[LDA] triclinic Sn4Ge3 (#1), neutral Ge-site vacancy (site 6 of 6), 28 atoms/cell: density of electronic states g(E) within roughly 0.4 eV on either side of the Fermi level = 0.276 states/eV per atom